Computed values

indium gallium zinc oxide (R3m), Ti_Ga | HSE06 | distance from the Ti atom to its nearest neighbour, O (charge +1): 1.86 Å | displacement of the Ti atom from the lattice site (charge +1): 0.01 Å
ordered Hf0.5Zr0.5O2 (P21), Ti_Zr, ordered alloy | DD-RSH-CAM | distance from the Ti atom to its nearest neighbour, O (charge -2): 2.16 Å | displacement of the Ti atom from the lattice site (charge -2): 0.06 Å
rutile tin dioxide (P42/mnm), Ti_Sn | HSE06 | distance from the Ti atom to its nearest neighbour, O (charge +2): 1.83 Å | displacement of the Ti atom from the lattice site (charge +2): 0.32 Å
zircon (ZrSiO4), Ti_Zr | r2SCAN (remark: this charge state isn't settled) | distance from the Ti atom to its nearest neighbour, O (charge +1): 1.92 Å | displacement of the Ti atom from the lattice site (charge +1): 0.17 Å
ferroelectric lithium niobate (R3c), Ti_i | DD-RSH-CAM (remark: the guest may have taken a host atom's site; this charge state isn't settled) | distance from the Ti atom to its nearest neighbour, O (charge +4): 1.88 Å | distance from the Ti atom to its nearest neighbour, O (charge +3): 1.95 Å
corundum-type gallium oxide, Ti_i | r2SCAN (remark: the guest may have taken a host atom's site) | distance from the Ti atom to its nearest neighbour, O (charge +4): 1.82 Å
t-hafnium oxide, Ti_Hf | HSE06 (remark: this charge state isn't settled) | distance from the Ti atom to its nearest neighbour, O (charge +2): 1.84 Å | displacement of the Ti atom from the lattice site (charge +2): 0.39 Å | distance from the Ti atom to its nearest neighbour, O (charge 0): 1.87 Å | displacement of the Ti atom from the lattice site (charge 0): 0.00 Å | distance from the Ti atom to its nearest neighbour, O (charge -1): 2.01 Å | displacement of the Ti atom from the lattice site (charge -1): 0.01 Å
baddeleyite (zirconia), Ti_i | r2SCAN (remark: this charge state isn't settled) | distance from the Ti atom to its nearest neighbour, O (charge 0): 2.02 Å
C-type dysprosium oxide, Ti_Dy, at the 8a Wyckoff position with 6 O nearest neighbours, average distance 2.28 Å | DD-RSH-CAM | distance from the Ti atom to its nearest neighbour, O (charge +1): 1.98 Å | displacement of the Ti atom from the lattice site (charge +1): 0.02 Å | distance from the Ti atom to its nearest neighbour, O (charge 0): 2.11 Å | displacement of the Ti atom from the lattice site (charge 0): 0.00 Å | distance from the Ti atom to its nearest neighbour, O (charge -1): 2.26 Å | displacement of the Ti atom from the lattice site (charge -1): 0.00 Å
B-tantalum pentoxide, Ti_i | r2SCAN | distance from the Ti atom to its nearest neighbour, O (charge +4): 1.86 Å | distance from the Ti atom to its nearest neighbour, O (charge +3): 1.90 Å
α-Al2O3 (R-3c), Ti on Al's site | HSE06 (remark: this charge state isn't settled) | distance from the Ti atom to its nearest neighbour, O (charge +1): 1.86 Å | displacement of the Ti atom from the lattice site (charge +1): 0.04 Å | distance from the Ti atom to its nearest neighbour, O (charge 0): 1.91 Å | displacement of the Ti atom from the lattice site (charge 0): 0.05 Å | distance from the Ti atom to its nearest neighbour, O (charge -1): 2.02 Å | displacement of the Ti atom from the lattice site (charge -1): 0.08 Å